rev-vdW-DF2 run on adsorbate-free Nb(110) surface, ordered monolayer of the carboxylic acid C11H5F17O2 (R-COOH → RCOO* + ½ H2, R = 1H,1H,2H,2H-perfluorodecyl), packing density 3.26 molecules/nm², 1 per supercell (remark: a carboxylate has bent over, and binds through its carbon too) finished: count of tail torsion angles in the gauche state = 0 per cell, average number of bonds formed with the substrate = 6 per molecule, average length of the bonds between the molecule's oxygen and surface niobium = 2.14 Å, average length of the bonds between the molecule's carbon and surface niobium = 2.42 Å
rev-vdW-DF2 run on bare tetragonal SrTiO3(001), SrO-ended, ordered monolayer of the alcohol C4H10O (R-OH → RO* + H*, R = butyl, H* on a surface anion), packing density 4.95 molecules/nm², 3 per supercell finished: count of tail torsion angles in the gauche state = 0 per cell, average number of bonds formed with the substrate = 2 per molecule, average length of the bonds between the molecule's oxygen and surface strontium = 2.54 Å
rev-vdW-DF2 run on adsorbate-free Cu(100) surface, ordered monolayer of the sulfonic acid C10H5F17O3S (R-SO3H → RSO3* + ½ H2, R = 1H,1H,2H,2H-perfluorodecyl), packing density 2.63 molecules/nm², 1 per supercell finished: count of tail torsion angles in the gauche state = 0 per cell, average number of bonds formed with the substrate = 4 per molecule, average length of the bonds between the molecule's oxygen and surface copper = 2.22 Å
rev-vdW-DF2 run on bare β-Ga2O3(010), ordered monolayer of the amine C18H39N (R-NH2 → RNH2*, R = octadecyl), 4.37 molecules per nm², 3 per cell (remark: includes a rearrangement of the surface) finished: count of tail torsion angles in the gauche state = 0 per cell, average number of bonds formed with the substrate = 1 per molecule, average length of the bonds between the molecule's nitrogen and surface gallium = 2.03 Å
rev-vdW-DF2 run on Si(110), with one H on each top Si atom, ordered monolayer of the alkene C20H40 (Si-H* + R-CH=CH2 → Si-CH2CH2R*, R = octadecyl), 3.19 molecules per nm², 2 per cell finished: count of tail torsion angles in the gauche state = 0 per cell, average number of bonds formed with the substrate = 1 per molecule, average length of the bonds between the molecule's carbon and surface silicon = 1.92 Å
rev-vdW-DF2 run on bare Pd(111), ordered monolayer of the phosphonic acid C4H11O3P (R-PO(OH)2 → RPO3H* + ½ H2, R = butyl), 4.36 molecules per nm², 2 per cell (remark: r2SCAN+rVV10's magnetism here may be an artefact) finished: count of tail torsion angles in the gauche state = 0 per cell, average number of bonds formed with the substrate = 2 per molecule, average length of the bonds between the molecule's oxygen and surface palladium = 2.15 Å
rev-vdW-DF2 run on 4H-SiC(0001), with one OH on each top Si atom, ordered monolayer of the aminosilane C8H21NSi (O-H* + R-SiMe2(NMe2) → O-SiMe2R* + HNMe2, R = butyl), 2.44 molecules per nm², 1 per cell (remark: on the hexagonally stacked one of this polytype's two terraces) finished: count of tail torsion angles in the gauche state = 1 per cell, average number of bonds formed with the substrate = 1 per molecule, distance from the adsorbed molecule's Si to the surface O it is bonded to = 1.68 Å